Simulation summary

formula  space group  theory  net magnetization [μ_B/atom]
Ac<sub>2</sub>MnO<sub>5</sub>  Pnma  r²SCAN+rVV10  0.00